- adsorbate-free Au(111) surface, ordered monolayer of the phosphonic acid C11H25O3P (R-PO(OH)2 → RPO3H* + ½ H2, R = undecyl), 2-molecule cell, 3.92 molecules/nm²: optB88-vdW on rev-vdW-DF2 geometries (remark: not checked against measurements; without the herringbone reconstruction) reaction energy per molecule (from the uncoated surface and the gas, negative if favourable) -1.69 eV